- Ag2BS4Sb [Pmn2_1], neutral B vacancy defect, relative to the pure elements, supercell of 32 atoms: PET-OMat-S (machine-learned potential) defect formation energy 1.69 eV
- Ge8Si3Sn [Pm], neutral Ge vacancy defect (site 5 of 8), relative to the pure elements, supercell of 24 atoms: DFT (LDA) (remark: doubtful: it includes the strain energy of another functional's geometry) defect formation energy 1.54 eV
- Ba2CuO6Po [Fm-3m], neutral Cu-on-Po antisite, relative to the pure elements, supercell of 40 atoms: PET-MAD-S 1.6 (machine-learned potential) defect formation energy 3.47 eV
- AgClCs2 [Cmcm], neutral Cl vacancy defect, relative to the pure elements, supercell of 40 atoms: hybrid DFT (HSE06) (remark: doubtful: it includes the strain energy of another functional's geometry) defect formation energy 4.41 eV